Within SevenNet-0 (machine-learned potential), Cs<sub>2</sub>LiVI<sub>6</sub> [P-3m1] (+1% uniaxial strain along [0001]) is found to have a volume of 41.9 Å3/atom. InSbP2O8 [C2/m] was studied in SevenNet-0 (machine-learned potential), where its ΔE<sub>f</sub> equals -1.82 eV/atom. HfWAg [P4/nmm] was studied in PET-OMAD-S (machine-learned potential) (remark: without LO-TO splitting), where its highest-frequency Γ mode without LO–TO splitting equals 208 1/cm. Within PBEsol, Y<sub>6</sub>As<sub>5</sub>S [C2/m] is found to have a density of states within about 0.4 eV of the Fermi energy of 0.167 states/eV per atom.